[DFT-HSE06] ZrNi5As (P4/mmm), neutral As vacancy, 28-atom cell: density of states within about 0.4 eV of the Fermi level = 0.186 states/eV per atom
[DFT (LDA)] L12 Ni₃Ge (Pm3̄m): density of states within about 0.4 eV of the Fermi level = 0.702 states/eV per atom
[DFT-HSE06] GaBAsSb (Pmm2), neutral Sb on the Ga site, simulation box of 32 atoms: density of states within about 0.4 eV of the Fermi level = 0.124 states/eV per atom
[DFT-r2SCAN] Ca₃Pt₂Rh₂Ge₄ (Immm), neutral Ge-site vacancy (3-fold site), simulation box of 33 atoms: density of states within about 0.4 eV of the Fermi level = 0.384 states/eV per atom
[DFT (LDA)] dinickel germanide (P6̄2m), Zn dopant on a Ge site (site 1 of 2), sublattice concentration 1/9: density of states within about 0.4 eV of the Fermi level = 0.684 states/eV per atom
[vdW-DF-cx] Mg₇Sb (P6̄m2), neutral Mg on the Sb site, simulation box of 48 atoms (remark: doubtful): density of states within about 0.4 eV of the Fermi level = 0.430 states/eV per atom
[DFT (LDA)] Ba₂Pd₃AgIn₄ (C222), neutral Ba-site vacancy, simulation box of 30 atoms: density of states within about 0.4 eV of the Fermi level = 0.553 states/eV per atom
[r²SCAN+rVV10] D019 Fe₃Sn (P6₃/mmc): density of states within about 0.4 eV of the Fermi level = 0.542 states/eV per atom, spin polarisation near the Fermi level = -31.19 %, largest spin moment on one atom = 2.795 μB; vs experiment: ordered moment = 2.27 μB (D0_19, for Fe, 77 K)
[DFT-r2SCAN] Ge5Si5C2 (P1), As substituting for Si (site 5 of 5), 1 in 10: density of states within about 0.4 eV of the Fermi level = 0.171 states/eV per atom
[MS-B86bl] AuInSn (P6₃mc): density of states within about 0.4 eV of the Fermi level = 0.400 states/eV per atom
[DFT-PBEsol] BaPt₂Au₃ (P6/mmm): density of states within about 0.4 eV of the Fermi level = 0.447 states/eV per atom
[DFT-PBEsol] VW₅N₆ (P6̄m2), O dopant on a N site (site 1 of 3), sublattice concentration 1/24: density of states within about 0.4 eV of the Fermi level = 0.479 states/eV per atom